Task: estimate the DFT-r2SCAN result for Li₂Sc₃AsS₄ [R3̄m, rhombohedral].
Answer: formation enthalpy -1.90 eV/atom